Calculated properties

Li2PdO2 (space group Immm), temperature: 300 by Boltzmann equation in PET-MAD, on a structure that the potential relaxed and DFT didn't -> average lattice thermal conductivity at 300 K from the Boltzmann transport equation with a machine-learned potential 19.19 W/(m K), lattice contribution to the thermal conductivity at 300 K, maximum over all directions (Boltzmann transport, machine-learnt potential) 33.68 W/(m K), smallest eigenvalue of κ_lat (ML potential, phonon BTE, T = 300 K) 10.61 W/(m K), highest-to-lowest directional ratio of lattice thermal conductivity κl at 300 K obtained by solving the BTE with a machine learning potential (MLP) 3.17, isotopically pure mean κL at 300 K (MLIP, BTE) 19.96 W/(m K), phonon ⟨Γ/ω⟩ at 300 K (MLIP, BTE) 1.8 %
La2NI2Br (space group Ibam, No. 72), temperature: 300 by Boltzmann equation in PET-MAD, on a structure that the potential relaxed and DFT didn't -> average lattice thermal conductivity at 300 K from the Boltzmann transport equation with a machine-learned potential 0.87 W/(m K), lattice contribution to the thermal conductivity at 300 K, maximum over all directions (Boltzmann transport, machine-learnt potential) 1.60 W/(m K), smallest eigenvalue of κ_lat (ML potential, phonon BTE, T = 300 K) 0.37 W/(m K), highest-to-lowest directional ratio of lattice thermal conductivity κl at 300 K obtained by solving the BTE with a machine learning potential (MLP) 4.26, isotopically pure mean κL at 300 K (MLIP, BTE) 0.88 W/(m K), phonon ⟨Γ/ω⟩ at 300 K (MLIP, BTE) 4.6 %